With DFT (r2SCAN), we obtain for AlCo [Pm-3m] (under a constant hydrostatic pressure of 8 GPa, in shear on (110) along [001], other stresses relaxed, stress and strain counted from the hydrostatic state) (remark: run without spin, though a magnetic state lies lower at the highest stress) a separation of the cobalt–aluminum neighbours most extended by the load when sheared to 0% strain of 2.412 Å, a separation of the cobalt–aluminum neighbours most extended by the load when sheared to 1.4% strain of 2.429 Å, a separation of the cobalt–aluminum neighbours most extended by the load when sheared to 3.5% strain of 2.455 Å, a separation of the cobalt–aluminum neighbours most extended by the load when sheared to 7% strain of 2.503 Å, a separation of the cobalt–aluminum neighbours most extended by the load when sheared to 10.5% strain of 2.555 Å and a separation of the cobalt–aluminum neighbours most extended by the load when sheared to 14% strain of 2.611 Å.